Calculated properties

Calculations on Pb substituting for Al in TiAuAl (space group F-43m) (1 in 8) with HSE06 (remark: doubtful: it includes the strain energy of another functional's geometry) yield a substitution energy E$_{sub}$ of 1.63 eV. With r2SCAN, we obtain for an In substitutional on Mg in chalcopyrite MgSiP$_{2}$ (1 in 10) a substitution energy E$_{sub}$ of 1.92 eV. With HSE06, we obtain for a Br substitutional on S (next to 2 Sn and 1 Zr) in ZrSn$_{3}$S$_{4}$Se$_{4}$ (space group C2/m) (1 in 8) (remark: doubtful: it includes the strain energy of another functional's geometry) a substitution energy E$_{sub}$ of -0.35 eV. With r2SCAN+D3(BJ)-ATM, we obtain for a P substitutional on Se (next to 4 Hg) in Hg$_{2}$ZnSe$_{3}$ (space group P3m1) (1 in 12) a substitution energy E$_{sub}$ of 1.21 eV.